Simulation summary

Q: What does scalar-relativistic PBE0 give for the Na–Sn pair (neutral atoms, isolated) (lowest electronic state found, relative to the separate atoms) (remark: not checked against measurements)?
A: The interatomic potential at 0.6 Å is 607.0 eV, the interatomic potential at 0.7 Å is 371.8 eV, the interatomic potential at 0.8 Å is 239.8 eV, the interatomic potential at 0.9 Å is 154.3 eV, the interatomic potential at 1 Å is 97.41 eV and the interatomic potential at 1.1 Å is 62.08 eV.

Task: estimate the scalar-relativistic CCSD(T) result for the K–Xe pair (neutral atoms, isolated) (lowest electronic state found, relative to the separate atoms) (remark: not checked against measurements).
Answer: interatomic potential at 2.6 Å 1.414 eV, interatomic potential at 2.8 Å 0.753 eV, interatomic potential at 3 Å 0.407 eV, interatomic potential at 3.25 Å 0.198 eV, interatomic potential at 3.5 Å 0.103 eV and interatomic potential at 3.75 Å 0.056 eV

Q: What does scalar-relativistic PBE0 give for an isolated pair of neutral Ne and Nb atoms (lowest electronic state found, relative to the separate atoms) (remark: not checked against measurements)?
A: The interatomic potential at 0.5 Å is 842.5 eV, the interatomic potential at 0.6 Å is 471.2 eV, the interatomic potential at 0.7 Å is 267.9 eV, the interatomic potential at 0.8 Å is 160.2 eV, the interatomic potential at 0.9 Å is 101.3 eV and the interatomic potential at 1 Å is 66.50 eV.

Q: What does scalar-relativistic r2SCAN give for the K–Ba pair (neutral atoms, isolated) (lowest electronic state found, relative to the separate atoms) (remark: not checked against measurements)?
A: The interatomic potential at 2 Å is 7.765 eV, the interatomic potential at 2.2 Å is 4.302 eV, the interatomic potential at 2.4 Å is 2.446 eV, the interatomic potential at 2.6 Å is 1.436 eV, the interatomic potential at 2.8 Å is 0.848 eV and the interatomic potential at 3 Å is 0.473 eV.